Calculated properties

Formula; Symmetry; System; Functional; Remark; Result
V_Ga near the Al2SiO5/GaN(0001) interface; -; 1.5 Å into the GaN from interface 2, the N face, (000-1), of GaN against Al2SiO5, at a site bonded to 4 N; TASK; "one site in one model; a metastable level in HSE06; the defect moves or rebonds away from this site; the same calculation in HSE06 missed its lab check"; "thermodynamic charge-state transition energy (+2/-1) from the valence band top of GaN 1.29 eV; thermodynamic charge-state transition energy (+1/0) from the valence band top of GaN 1.72 eV"
single interstitial Ru atom in a-Y2O3; -; Fermi level at mid-gap; HSE06 on r2SCAN geometries; "not checked against measurements; a learned potential made the glass"; thermodynamically stable charge state 2 e
non-crystalline In–Ga–Zn oxide with [In]:[Ga]:[Zn] = 2:3:1; -; "O atom (bonded to 2 In and 2 Zn; 3.85 Å from the defect) at an O vacancy holding one H (charge -1; as H on metal; the missing O was bonded to 2 In, 1 Ga and 1 Zn; nearest metals In at 1.7 Å, Zn at 2.2 Å, Ga at 2.3 Å, In at 3.1 Å and Ga at 3.4 Å)"; HSE06 on r2SCAN geometries; "such values missed their lab check; a learned potential made the glass; it may ionize in a larger cell; metals trap two of the electrons, and in HSE06 such forms are almost never as stable as charge +1"; ¹⁷O quadrupolar coupling constant C_Q 2.09 MHz
non-crystalline Al2O3 carrying 7.2 OH per nm² of surface; -; "C atom (bonded to 2 H, N and C; one of 4 alike) of intact adsorbed Zr(NEtMe)4, coverage 0.45 per nm²"; r2SCAN ΔSCF on r2SCAN+rVV10 geometries; "not checked against measurements; one small patch, and a learned potential made the glass; the surface is metastable, as it has a lower form; at best metastable, as a reacted form is lower; a bond of the surface opens"; "core-level C 1s binding-energy shift relative to C bonded to 2 H, N and C in gaseous Zr(NEtMe)4 -0.05 eV; initial-state part of the C 1s shift (relative to C bonded to 2 H, N and C in gaseous Zr(NEtMe)4) 0.68 eV; final-state (screening) part of the C 1s shift (relative to C bonded to 2 H, N and C in gaseous Zr(NEtMe)4) -0.73 eV"
hafnium monocarbide; Fm-3m; in shear on (111) along [11-2], other stresses relaxed; r2SCAN; past the first instability in r2SCAN; "strain perpendicular to the slip plane at a shear strain of 42% 12.2 %; strain perpendicular to the slip plane at a shear strain of 45.5% 14.4 %; strain perpendicular to the slip plane at a shear strain of 49% 16.8 %"
dissociation of adsorbed Al(CH3)F into adsorbed AlF and CH3 on the Al-terminated Ni2Al3(10-11) surface; -; -; rev-vdW-DF2; the barrier may be too low, as DFT didn't follow the whole path; "stretched Al-C bond length in the TS geometry (bond breaking) 2.53 Å; rigid-slab imaginary frequency at the first-order saddle point, given as a positive number 62 1/cm; net charge on the adsorbate at the saddle point (Bader partitioning) -0.76 e; ΔE_ZPE‡ for the forward reaction -0.02 eV"
zinc-blende InP; F-43m; Cd on In's site next to N on P's site, charge -1, C3v symmetry, atom: the defect's N, with 3 In and 1 Cd as neighbours; r2SCAN; -; "largest principal self-force constant with all other atoms frozen 11.1 eV/Å²; self-force constant along the middle principal axis with the rest of the lattice frozen 11.1 eV/Å²; on-site force constant along the softest direction (all other atoms fixed) 7.48 eV/Å²"
clean (110) surface of molybdenum; -; intact adsorbed dicobalt hexacarbonyl tert-butylacetylene, coverage 0.65 per nm²; r2SCAN on r2SCAN+rVV10 geometries; partly dissociated, with a bond stretched by over 18%; work function Φ of the adsorbate/substrate system 4.74 eV
organosilicate glass (SiCOH) with CH2 as a quarter of its bridges (modelled as Si32C16O48H32); -; reaction Si-C + HBr → Si-Br + H-C of one molecule with one Si-C bond, at one 1.85 Å bond picked as typical, with the attacked Si bonded to 2 O and 2 C, and the leaving C to 2 H and 2 Si at angles of 109°, 109° and 110° to the bond; rev-vdW-DF2 on r2SCAN+rVV10 geometries; "the same calculation in r2SCAN+rVV10 missed its lab check on reaction energies; the glass is a bond-switching model"; energy of the product minus that of the free molecule plus the empty glass 0.46 eV
a-InZnO (In:Zn = 5:1); -; "O atom (bonded to 4 In; 3.26 Å from the defect) at an O vacancy (charge 0; the missing O was bonded to 3 In; nearest metals In at 2.3 Å, In at 2.3 Å, In at 2.4 Å, In at 2.8 Å and In at 3.2 Å)"; LAK on r2SCAN geometries; "such values missed their lab check; a learned potential made the glass"; ¹⁷O quadrupolar coupling constant C_Q 1.83 MHz
reaction SiN(CH2CH(CH3)(O))(CH3)2* → dmap* + Si* on Ni(111); -; dmap: 1-dimethylamino-2-propoxide; rev-vdW-DF2; this method missed its lab check; intrinsic activation energy of the surface step, from the adsorbed reactant 0.30 eV
Ga2O3 in the amorphous state; -; "O atom (bonded to 3 Ga; 2.79 Å from the defect) at an O vacancy holding one H (charge -1; as H on metal; the missing O was bonded to 3 Ga; nearest metals Ga at 1.4 Å, Ga at 1.7 Å, Ga at 2.1 Å, Ga at 3.1 Å and Ga at 3.5 Å)"; r2SCAN; "not checked against measurements; a learned potential made the glass; metals trap two of the electrons; without the cell's charged background, about 0.2 eV higher per unit of positive charge; with the core hole its sign may differ"; "O 1s BE shift (initial state only) vs. mean O BE of the defect-free film 0.05 eV; initial-state ΔBE(O 1s) vs. the same atom without the defect -0.28 eV"
thermal ALD of Al3Ti on Al-terminated Al3Ti(110) using TiF4, Al(CH3)2Cl and H2 in sequence; -; doses: 10 Pa for 2 s then 100 Pa for 10 s then 100 Pa for 10 s, with 5 s purges; a mean-field microkinetic model on optB88-vdW//rev-vdW-DF2 (worse than guessing on published processes); "this model missed its lab check; saturation is unsure, as dense layers rebuild the surface; no growth of Al3Ti, with solid TiC favoured; that may be false, as this functional puts deposition too far uphill; not yet steady"; net GPC (Al, 100 °C) 0.022 atoms/nm²
single interstitial Ni atom in a-MgAl2O4; -; charge +2, mean over cells' lowest sites; r2SCAN; "this method missed its lab check; a learned potential made the glass"; nearest-neighbour distance from Ni 1.98 Å
gas-phase dissociative electron attachment e⁻ + Hf(NMe2)3(OAc) → Hf(NMe2)2(OAc) + NMe2⁻; -; -; ωB97M-V//ωB97X-D3(BJ); not checked against measurements; 0 K thermochemical threshold energy 3.75 eV
a-GaZnO (Ga:Zn = 1:2); -; "Zn atom (bonded to 4 O; to 3 O without the defect; 2.74 Å from the defect) at interstitial H (charge -1; as a hydroxyl; nearest metals Ga at 2.4 Å, Zn at 2.5 Å, Zn at 2.5 Å, Zn at 2.7 Å and Zn at 2.7 Å)"; HSE06 on r2SCAN geometries; "such values missed their lab check; a learned potential made the glass; metals trap two of the electrons, and in HSE06 such forms are almost never as stable as charge +1; includes a lasting rearrangement of the glass"; nuclear quadrupole coupling constant C_Q of ⁶⁷Zn 30.8 MHz
h-BN; P63/mmc; C on B's site next to Mg on B's site, at the measured lattice, charge +1, spin 1/2, about C1 symmetry, nucleus: Mg with 4 N at 1.94 to 2.14 Å, part of the defect, 1.97 Å from the atom with the most spin; PBEsol on HSE06 geometries; the isotropic part lacks core polarization; "²⁵Mg isotropic hyperfine coupling constant 5.76 MHz; b(²⁵Mg) = (A∥ − a)/2 -0.72 MHz"
bare wurtzite ZnO(10-10); -; "Si atom (in Cl3Si; bonded to 3 Cl, and to Zn of the surface) of the adsorbed product of the step Si2Cl6 → SiCl3* + SiCl3* (SiCl3 = trichlorosilyl), coverage 0.75 per nm²"; HSE06 ΔSCF on r2SCAN+rVV10 geometries; "not checked against measurements; the product may have lower forms"; ΔBE(Si 2p3/2) vs. Si bonded to 3 Cl and Si in Si2Cl6(g) -1.84 eV
initially bare NiSi(010) surface (Pnma, shortest axis b) at an adsorbed N coverage of 0.9 nm⁻²; -; 1.13 nm² cell; RPBE//r2SCAN+rVV10; "a rebuilt layer, which a real surface needn't reach; the starting surface has a lower form"; "work function 4.67 eV; work-function difference, modified minus unmodified surface 0.12 eV"
N2H4* decomposition to NH2NH* + H* over Ir(111) in the presence of coadsorbed ethylcyclopentadienyl (EtCp) at 1.9 nm⁻²; -; 1.61 nm² cell; optB88-vdW//rev-vdW-DF2; "the same calculation in rev-vdW-DF2 missed its lab check on clean surfaces' barriers; any barrier to entering the layer is left out"; transition-state level on the energy profile, with the gas-phase reactant as zero -0.50 eV
amorphous HfO2 with a surface fluorine density of 6.7 nm⁻²; -; "surface Hf atom (bonded to 7 O, and to F of the adsorbate; 3.7 Å below the adsorbate-free surface's top heavy atom) beside intact adsorbed ClF3, coverage 0.84 per nm²"; PBEsol ΔSCF on r2SCAN+rVV10 geometries; "its lab check passed, but had no case like this; one small patch, and a learned potential made the glass; the surface is metastable, as it has a lower form; partly dissociated, with a bond stretched by over 18%; its calibration, in a metal, may not carry over; at best metastable, as a reacted form is lower; less sure for a transition metal in a compound"; binding energy Eb of the hafnium 4f7/2 level with respect to the vacuum level of the surface without adsorbates (calibrated to one measured line) 22.12 eV
zinc-blende gallium(III) phosphide; F-43m; Ga_{i} defect, net spin 1 μB at charge 0 and 0 μB at charge -1; HISS; "one charge is never the lowest (negative U); such values missed their lab check"; "reorganization energy in charge state 0, from the optimized geometry of charge state -1 0.26 eV; Huang-Rhys parameter for charge state 0, from the relaxed geometry of charge state -1 18; effective vibrational quantum ħΩ at charge 0 along the generalized coordinate Q between charge states 0 and -1 13 meV; reorganization energy in charge state -1, from the optimized geometry of charge state 0 0.35 eV; Huang-Rhys parameter for charge state -1, from the relaxed geometry of charge state 0 20; effective vibrational quantum ħΩ at charge -1 along the generalized coordinate Q between charge states 0 and -1 17 meV"
α-PbO2-type TiO2 supercell of 16 formula units with 1 Ti replaced by Mg and another 1 by W; -; lowest arrangement found, stress-free, space group P1; r2SCAN+rVV10; "not checked against measurements; the α-PbO2-type cell's phonons weren't tested"; "mean bond distance around Mg 2.049 Å; CN_eff(Mg) 5.9; mean bond distance around Ti 1.937 Å; CN_eff(Ti) 5.4; mean bond distance around W 1.890 Å; CN_eff(W) 5.4"
amorphous Al2O3 on amorphous InGaZnO4; -; "O atom (bonded to 1 H at 1.00 Å and 3 Ga at 1.95 to 2.12 Å; bonded to the added H; 4.1 Å into the amorphous InGaZnO4 from the interface) at N on O's site with added H (charge +6; 3.7 Å into the amorphous InGaZnO4 from the interface) in a stack"; HSE06; "one small model of the interface; includes a wider rearrangement of the stack; an unsure alignment; atoms move off their sites"; IAO-derived net atomic charge q(O) in the ground state -0.69 e